ZrSe2S (space group P2_1/m) / r2SCAN+rVV10 / elastic stiffness C11: 119 GPa / elastic stiffness C12: 19.3 GPa / elastic stiffness C13: 7.2 GPa / elastic stiffness C22: 146 GPa / elastic stiffness C23: 17.3 GPa / elastic stiffness C33: 51.9 GPa